With RPBE, we obtain for a neutral vacant As site in LiMnAs in P4/nmm, tetragonal (24-atom supercell) (remark: not the ground state) an average DOS within approximately ±0.4 eV of the Fermi level of 0.636 states/eV per atom, a near-E<sub>F</sub> spin polarization of -22.85 %, a total magnetization of the cell of 18.14 μ_B and a largest single-site spin moment (m<sub>max</sub>) of 2.634 μ_B.
With DFT-PBE, we obtain for Ta3Sb in Pm-3n an average DOS within approximately ±0.4 eV of the Fermi level of 0.474 states/eV per atom, a G<sub>Hill</sub> of 83.37 GPa, a VRH Young's modulus of 217.9 GPa, a stiffness matrix element C11 of 358.3 GPa, a stiffness matrix element C12 of 103.3 GPa and a stiffness matrix element C44 of 62.33 GPa.
With SCAN, we obtain for SnSi<sub>2</sub>CGe<sub>2</sub> in Cm, monoclinic an average DOS within approximately ±0.4 eV of the Fermi level of 0.134 states/eV per atom.
With DFT-r2SCAN, we obtain for Sn substituting for Si in YIr2Si2 in I4/mmm (1 in 10) an average DOS within approximately ±0.4 eV of the Fermi level of 0.296 states/eV per atom.